formula, symmetry, method, average distance d_avg from Ag to the 6 nearest atoms [angstrom]
triclinic In2AgRbBr8, No. 2, r2SCAN meta-GGA, 3.108